DFT results

| crystal | symmetry | case | functional | result |
|---|---|---|---|---|
| MgPdTe4 | #14 | biaxial ε_∥ = -0.5%, (010) plane | PBEsol | longest Te bond length in the first coordination shell 2.969 Å; strain component in the direction normal to (010) 0.511 % |
| VPtTe4 | #10 | uniaxially strained by -2.4% along [100] | PBE+D3(BJ) | longest Te bond length in the first coordination shell 2.737 Å; average transverse strain 0.727 % |
| TiMoTe4 | #11 | biaxial ε_∥ = +1.5%, (001) plane | PBE+D3(BJ) | longest Te bond length in the first coordination shell 2.837 Å; strain component in the direction normal to (001) -1.293 % |
| ordered W0.25Mo0.75Te2 | #25 | uniaxially strained by +1% along [100] | rev-vdW-DF2 | longest Te bond length in the first coordination shell 2.741 Å; average transverse strain -0.210 % |
| Zn3STe2 | #8 | biaxial ε_∥ = -3%, (010) plane | PBE | longest Te bond length in the first coordination shell 2.708 Å; strain component in the direction normal to (010) 2.312 % |
| Mg2Cd4ZnHgTe8 | #44 | biaxial ε_∥ = +2%, (001) plane | PBE | longest Te bond length in the first coordination shell 2.897 Å; strain component in the direction normal to (001) -2.589 % |
| BiSbSeTe2 | #8 | biaxial ε_∥ = +3%, (001) plane | r²SCAN+D3(BJ) | longest Te bond length in the first coordination shell 3.225 Å; strain component in the direction normal to (001) -2.107 % |
| In8SeSTe6 | #35 | uniaxially strained by +1.5% along [010] | PBE | longest Te bond length in the first coordination shell 2.861 Å; average transverse strain -0.297 % |
| MgGeTe3 | #6 | biaxial ε_∥ = +1.2%, (001) plane | rev-vdW-DF2 | longest Te bond length in the first coordination shell 3.214 Å; strain component in the direction normal to (001) -1.050 % |
| MoTeO6 | Pmn21 | -1% biaxial strain in the (010) plane | rev-vdW-DF2 | longest Te bond length in the first coordination shell 1.990 Å; strain component in the direction normal to (010) 1.232 % |
| V2WMoTe8 | Pmm2 | -1.5% biaxial strain in the (010) plane | rev-vdW-DF2 | longest Te bond length in the first coordination shell 2.741 Å; strain component in the direction normal to (010) 1.173 % |
| HfSnSe2Te2 | Pm | +1.2% biaxial strain in the (100) plane | r²SCAN+D3(BJ) | longest Te bond length in the first coordination shell 2.961 Å; strain component in the direction normal to (100) -0.975 % |